DFT results

## missing oxygen atom in amorphous In-Ga-Zn oxide with In, Ga and Zn in the atomic ratio 2:1:3, mean over sites
HSE06 (relaxed in HSE06) + transition-state theory with r²SCAN prefactors results
remark: a learned potential made the glass; not checked against measurements; leaves out hops that are too fast for the theory, which lowers the mean
log10 of the lowest-barrier hop's rate per second (charge +2, the vacancy moves, at 400 °C): 8.1

## an O vacancy holding one H in amorphous Sn-Zn oxide (Sn:Zn = 2:1), mean over sites
r²SCAN + transition-state theory results
remark: a learned potential made the glass; not checked against measurements
log10 of the lowest-barrier hop's rate per second (charge +1, H moves among the metals, at 100 °C): -12.1
log10 of the lowest-barrier hop's rate per second (charge +1, H moves among the metals, at 250 °C): -5.0
log10 of the lowest-barrier hop's rate per second (charge +1, H moves among the metals, at 400 °C): -1.1